Er3Si5 on Si(111), with segregated Au / DFT (r2SCAN) / specific interfacial energy: 0.27 J m-2
cubic GaP(110) covered by orthorhombic RuSb₂(110) / r2SCAN+rVV10 / work of separation per unit area: 0.79 J m-2 / shortest interatomic distance across the interface: 2.52 angstrom / interfacial dipole: -0.38 eV
hexagonal Sr(101̄0) covered by orthorhombic Mo₂C(111) / r2SCAN+rVV10 / work of separation per unit area: 2.22 J m-2 / shortest interatomic distance across the interface: 2.57 angstrom / junction contact potential: 1.60 eV
CoAl(110) on LiCl(001) (rock salt structure) / r2SCAN+rVV10 with HSE06 band edges / ΦBn: 4.18 eV
tetragonal FePt(101) covered by cubic ZrMo₂(111) / r2SCAN+rVV10 / work of separation per unit area: 4.68 J m-2 / shortest interatomic distance across the interface: 2.70 angstrom / junction contact potential: -0.11 eV
hexagonal Zr(0001)/orthorhombic LaGaO₃(110) interface / r2SCAN+rVV10 with HSE06 band edges (remark: this method failed a lab check: a barrier's change between two metals on one substrate) / ΦBn: 1.40 eV / ΦBp: 4.10 eV
PbFCl-type LaSF(001)/tetragonal Cu₂ZnSiTe₄(001) interface / r2SCAN+rVV10 with HSE06 band edges / barrier height for holes going from LaSF to Cu₂ZnSiTe₄: -2.21 eV / barrier height for electrons going from Cu₂ZnSiTe₄ to LaSF: -0.73 eV
rhombohedral Ni₃S₂(101̄1)/monoclinic B₄C(010) interface / r2SCAN+rVV10 with HSE06 band edges (remark: this method failed a lab check: a barrier's change between two metals on one substrate) / ΦBn: 2.17 eV / ΦBp: 1.61 eV
orthorhombic Na₃AgO₂(001)/orthorhombic Bi₂SiO₅(100) interface / r2SCAN+rVV10 with HSE06 band edges / barrier height for holes going from Na₃AgO₂ to Bi₂SiO₅: 1.91 eV
Pt₂Ga₃ on an AlGaN₂(0001̄) substrate / DFT (r2SCAN) / specific interfacial energy: 1.89 J m-2
germanium impurity on the Si site at a graded Si(111)/SiO₂ interface, 1.95×10¹⁴ per cm² / hybrid DFT (HSE06) (remark: an idealized interface; this method failed its lab check) / ΔE_seg (bulk Si → interface): -0.03 eV / electron potential energy step due to the dopant, SiO₂ side minus Si side: -0.02 eV
trigonal Te(101̄0) covered by orthorhombic BaPd(010) / r2SCAN+rVV10 (remark: this method failed a lab check: work of separation) / work of separation per unit area: 1.80 J m-2
Nb3Pt on InAlP2(110) / DFT (r2SCAN) / specific interfacial energy: 0.61 J m-2
crystalline HfWC2 on amorphous Al2O3 with 4.5 O/nm² between them / DFT (r2SCAN) (remark: a learned potential made the glass; this method failed its lab check) / effective metal work function: 3.963 eV
a-HfO₂/largely disordered CuZr interface, with 2 O/nm² at the interface / r2SCAN with HSE06 band edges (remark: a learned potential made the glass; doubtful) / ΦBp: 4.347 eV
WSi₂(101)–Al(111) interface / r2SCAN+rVV10 / interface separation energy: 2.38 J m-2 / min(W_sep, 2γ_metal): 2.06 J m-2 / equilibrium contact angle: 0 degrees / interfacial distance: 1.95 angstrom
trigonal Ta₂C(011̄1) covered by cubic CoSi₂(111) / r2SCAN+rVV10 / work of separation per unit area: 3.33 J m-2 / shortest interatomic distance across the interface: 2.02 angstrom / junction contact potential: 0.62 eV
junction between PbTiO₃ and K₀.₅Ag₀.₅Ta₀.₅Nb₀.₅O₃, (001) orientation, at the in-plane lattice constant of SrTiO₃ / a dielectric-dependent hybrid + spin-orbit coupling (remark: this method failed a lab check: barrier for electrons) / barrier height for electrons going from PbTiO₃ to K₀.₅Ag₀.₅Ta₀.₅Nb₀.₅O₃: -0.130 eV
hexagonal InN(0001)A covered by fcc Pt(111) / r2SCAN+rVV10 / shortest interatomic distance across the interface: 1.96 angstrom / interfacial dipole: 0.75 eV
bcc V(100)/monoclinic Ag₂SiS₃(001) interface / r2SCAN+rVV10 with HSE06 band edges (remark: this method failed a lab check: a barrier's change between two metals on one substrate) / ΦBn: 1.01 eV / ΦBp: 1.50 eV
stannite Cu₂CdSnTe₄(001) covered by cubic LaCd(100) / r2SCAN+rVV10 / shortest interatomic distance across the interface: 2.84 angstrom / interfacial dipole: -2.04 eV
junction between Sr₀.₅Ba₀.₅TiO₃ and NaNb₀.₅Ta₀.₅O₃, (001) orientation, at the in-plane lattice constant of NdGaO₃ / a dielectric-dependent hybrid + spin-orbit coupling / barrier height for holes going from Sr0.5Ba0.5TiO3 to NaNb0.5Ta0.5O3: 0.607 eV / calculated band gap Eg of Sr0.5Ba0.5TiO3: 3.298 eV / calculated band gap Eg of NaNb0.5Ta0.5O3: 3.965 eV
Pnma Pt3Ge2(101) on I4/mmm Gd2BiO2(101) / r2SCAN+rVV10 / work of separation per unit area: 1.42 J m-2 / shortest interatomic distance across the interface: 1.85 angstrom / junction contact potential: 2.89 eV
crystalline Ta3Nb on amorphous Al2O3 with 2 O/nm² between them / DFT (r2SCAN) (remark: a learned potential made the glass) / vacuum work function of the separated metal slab: 4.609 eV / unrelaxed interfacial separation energy per unit area: 2.525 J m-2